DFT results

Task: estimate the DFT-r2SCAN result for a TaBa₂Li₃N₄(001) slab (space group C2/c) (outermost layer Li, subsurface BaN, from the bulk band edges).
Answer: EA 0.2 eV

Q: What does DFT-r2SCAN give for the (110) surface of K3ZnH5 (space group I4/mcm) (ending in K over 2 H, from the bulk band edges)?
A: The EA is -0.4 eV.

Task: estimate the DFT-HSE06 result for a scheelite-type TcAgO₄(213) slab (outermost layer O, subsurface O, AgO₂ and Tc, from the bulk band edges).
Answer: EA 5.4 eV

Q: What does DFT-r2SCAN give for an Al₂CaO₄(112̄0) slab (space group P6₃) (outermost layer Ca₆O₆, subsurface O, from the bulk band edges)?
A: The EA is 0.7 eV.

Task: estimate the r²SCAN+U result for the (0001) surface of MnSn(BO3)2 (space group R-3) (ending in half a plane of Mn over BO3, from the bulk band edges).
Answer: EA 1.8 eV

Task: estimate the DFT-r2SCAN result for a GaCo₄CuS₈(100) slab (space group F4̄3m) (outermost layer half a layer of Cu, subsurface 2 S, from the bulk band edges).
Answer: EA 4.8 eV

Task: estimate the DFT-r2SCAN result for a NbHfO₄(100) slab (space group I4₁md) (outermost layer O, subsurface HfNbO₂, from the bulk band edges).
Answer: EA 3.8 eV

Q: What does DFT-r2SCAN give for the (010) surface of Ca5P8 (space group C2/m) (ending in Ca over Ca and 2 P, from the bulk band edges)?
A: The EA is 2.2 eV.